amorphous In-Ga-Zn-O (In:Ga:Zn = 3:1:1), O atom (bonded to 4 In; 3.26 Å from the defect) at an O vacancy holding two H (charge 0; as two H on metals; the missing O was bonded to 4 In; nearest metals In at 2.1 Å, In at 2.2 Å, In at 2.4 Å, In at 2.6 Å and In at 3.8 Å)
functional: HSE06 on r2SCAN geometries
remark: such values missed their lab check; a learned potential made the glass; the structure isn't a minimum in HSE06
¹⁷O QCC (C_Q): -1.99 MHz

amorphous In-Ga oxide (In:Ga = 2:1), O atom (bonded to 3 In and 1 Ga; 2.55 Å from the defect) at an O vacancy (charge 0; the missing O was bonded to 3 In and 1 Ga; nearest metals In at 2.0 Å, In at 2.1 Å, In at 2.1 Å, Ga at 2.3 Å and Ga at 4.0 Å)
functional: HSE06 on r2SCAN geometries
remark: such values missed their lab check; a learned potential made the glass; it may ionize in a larger cell
¹⁷O QCC (C_Q): 3.00 MHz

amorphous In-Ga-Zn-O (In:Ga:Zn = 1:4:1), O atom (bonded to 3 Ga; 2.86 Å from the defect) at interstitial H (charge -1; as H on metal; nearest metals Ga at 1.6 Å, Zn at 1.8 Å, Ga at 2.8 Å, Ga at 2.9 Å and Ga at 3.0 Å)
functional: LAK on r2SCAN geometries
remark: such values missed their lab check; a learned potential made the glass; usually not the lowest form at this charge
¹⁷O QCC (C_Q): 5.34 MHz

amorphous Ga-Zn-O with Ga:Zn = 2:1, O atom (bonded to 2 Ga and 1 Zn; 3.34 Å from the defect) at an O vacancy (charge 0; the missing O was bonded to 2 Ga and 1 Zn; nearest metals Zn at 1.5 Å, Ga at 1.6 Å, Ga at 1.8 Å, Ga at 3.1 Å and Ga at 3.3 Å)
functional: LAK on r2SCAN geometries
remark: such values missed their lab check; a learned potential made the glass
¹⁷O QCC (C_Q): 4.34 MHz

amorphous In-Ga-Zn-O (In:Ga:Zn = 1:2:1), O atom (bonded to 1 In and 2 Zn at 1.87 to 1.99 Å), defect-free, quenched sample 8
functional: LAK on r2SCAN geometries
remark: such values missed their lab check; a learned potential made the glass
¹⁷O QCC (C_Q): 5.28 MHz

amorphous In-Ga-Zn-O (In:Ga:Zn = 2:3:1), O atom (bonded to 3 Ga and 1 Zn at 1.87 to 2.29 Å), defect-free, quenched sample 7
functional: LAK on r2SCAN geometries
remark: such values missed their lab check; a learned potential made the glass
¹⁷O QCC (C_Q): 2.26 MHz

amorphous In-Ga-Zn-O (In:Ga:Zn = 2:1:3), O atom (bonded to 2 In, 1 Ga and 1 Zn; to 1 In, 1 Ga and 1 Zn without the defect; 2.82 Å from the defect) at interstitial H (charge -1; as a hydroxyl; nearest metals Zn at 2.3 Å, Zn at 2.3 Å, Zn at 2.5 Å, Zn at 2.6 Å and Zn at 2.8 Å)
functional: r2SCAN meta-GGA
remark: such values missed their lab check; a learned potential made the glass; metals trap two of the electrons, and in HSE06 such forms are almost never as stable as charge +1; includes a lasting rearrangement of the glass
¹⁷O QCC (C_Q): -4.22 MHz
asymmetry parameter η of the electric field gradient tensor: 0.63

amorphous In-Ga-Zn-O (In:Ga:Zn = 4:2:3), O atom (bonded to 2 In, 1 Ga and 1 Zn; 3.55 Å from the defect) at an O vacancy with one H 2.2 Å away (charge -1; as H on metal; the missing O was bonded to 2 In and 2 Ga; the metals nearest to the vacant site are In at 1.5 Å, Zn at 1.7 Å, In at 2.3 Å, Ga at 2.8 Å and Ga at 3.7 Å)
functional: LAK on r2SCAN geometries
remark: such values missed their lab check; a learned potential made the glass; metals trap two of the electrons, and in HSE06 such forms are almost never as stable as charge +1
¹⁷O QCC (C_Q): 2.09 MHz